DFT results

At the PBEsol level, MgSc2Pd3 [P4/mmm] (at 10 GPa) shows a lowest q = 0 optical phonon frequency ν_opt (minus sign if imaginary) of 95.73 cm^-1.